With HSE06 hybrid DFT, we obtain for the C$_\text{Si}$–V$_\text{O}$ center in quartz (SiO$_2$) [#154] (charge +1, spin 1/2, about C1 symmetry, nucleus: C with 3 O at 1.27 to 1.28 Å, part of the defect, 3.67 Å from the atom with the most spin) (remark: this charge is never the stable one) a principal ¹³C hyperfine coupling constant of smallest magnitude of 0.74 MHz, a ¹³C hyperfine tensor eigenvalue with the second-largest absolute value of -1.22 MHz, a ¹³C hyperfine tensor eigenvalue with the largest absolute value of -1.26 MHz and a part of the ¹³C hyperfine constant a$_{iso}$ due to core-electron spin polarization of 0.12 MHz. Calculations on the gas-phase ion-pair dissociation e⁻ + CFClBrI → CFBrI⁺ + Cl⁻ + e⁻ with CCSD(T)//ωB97X-D3(BJ) (remark: not checked against measurements) yield a thermochemical reaction threshold ΔE(0 K) of 7.42 eV. Calculations on the reaction O-H* + MoO2Cl2 → O-MoO2Cl* + HCl at a full inhibitor layer of pyrrole (bound by pyrrole + OH* → C4H4N* + H2O; 2.7 per nm²), less one molecule per cell, on a-Al$_2$O$_3$ slab with 7.2 surface OH per nm² (1.11 nm² periodic slab, gas held at 10 Pa) with transition-state theory on r2SCAN+rVV10 (remark: not checked against measurements; no saddle was found; one patch of a glass that a learned potential made; the products lie above the transition state; the slab has a lower form; with estimated vibrations) yield a log10 of the probability of reaction per gas-surface collision at 400 °C of -1.0. With r2SCAN meta-GGA, we obtain for polar orthorhombic (Pca21) Hf0.5Zr0.5O2 with Ce on 25% of the cation sites (stress-free, one quasi-random Hf12Zr12Ce8O64 cell, single domain, axis 1 the long one and 3 along the polarization as counted from fluorite) (remark: not checked against measurements) a C$_{11}$ of 313 GPa, a C$_{22}$ of 382 GPa, a C$_{33}$ of 380 GPa, a C$_{23}$ of 143 GPa, a C$_{13}$ of 114 GPa and a C$_{12}$ of 135 GPa. Calculations on Pd transport along the Σ9 (221) symmetric [1$\bar{1}$0]-tilt grain boundary in face-centered cubic Au with DFT (PBEsol) (remark: the same calculation in r2SCAN missed its lab check; may depend on the cell's width) yield a palladium interstitial or interstitialcy migration barrier in the [1$\bar{1}$0] direction of 0.65 eV and a palladium interstitial or interstitialcy migration barrier in the [11$\bar{4}$] direction of 0.69 eV. Calculations on Ga on Zn's site next to Zn on Ga's site in InGaZnO4 [P2/m] (Ga and Zn ordered in rows, charge +1, spin 1/2, about C1 symmetry) with PBEsol on HSE06 geometries yield a N↑ − N↓ summed over all Ga atoms of -0.01 electrons, a N↑ − N↓ summed over all In atoms of 0.00 electrons, a N↑ − N↓ summed over all O atoms of 0.89 electrons and a N↑ − N↓ summed over all Zn atoms of 0.12 electrons. With RPBE, we obtain for fcc Cu symmetric tilt Σ5 (310)/[001] GB with Ti solute (areal solute density 1/0.81 nm⁻²) (remark: the same calculation in r2SCAN missed its lab check) a solute binding energy at the most stable site relative to a substitutional site in bulk Cu, negative if bound of -0.65 eV. With scalar-relativistic r2SCAN, we obtain for the Sn–Pb pair (neutral atoms, isolated) (lowest-lying state found, central collision (b = 0), energy in the centre-of-mass frame) (remark: not checked against measurements) a distance of closest approach at 300 eV of 1.038 Å, a distance of closest approach at 1000 eV of 0.777 Å and a distance of closest approach at 3000 eV of 0.571 Å. With HSE06 (relaxed in HSE06), we obtain for Cl on O's site in amorphous In-Ga-Zn oxide (In:Ga:Zn = 3:1:1) (at an O site originally bonded to In at 2.10 Å, In at 2.18 Å, In at 2.23 Å, In at 2.40 Å, Fermi level at the conduction band minimum, against ½Cl2 and ½O2) (remark: a learned potential made the glass; not checked against measurements; one site in one model) a charged-state formation energy (q = +1) of 1.16 eV. With DD-RSH-CAM, we obtain for a Cl$_\text{i}$ center in GeAsSe [#52] (remark: a lower state may be missing; this method missed its lab check) an ε(+1/−1) − E$_v$ of 1.49 eV and an E$_c$ − ε(+1/−1) of 0.99 eV. With rev-vdW-DF2, we obtain for the reaction MoCp(CO)2(NO)(g) + 5/2 CH3OH(g) → Mo(s) + CpH(g) + 9/2 HCHO(g) + NO(g) (remark: this method missed its lab check, putting depositions too far uphill) an electronic reaction energy ΔE$_r$ of 6.02 eV, a reaction free energy at 200 °C with each gas at 1 bar of 3.48 eV, a reaction free energy at 300 °C with each gas at 1 bar of 3.05 eV and a reaction free energy at 400 °C with each gas at 1 bar of 2.62 eV. Calculations on gaseous MoOBr⁻ (triplet, anion of: bromooxomolybdenum) with ωB97M-V//ωB97X-D3(BJ) (remark: a ground state's spin is unsure) yield a relative electronic energy of the quintet state (triplet = 0) of 0.07 eV.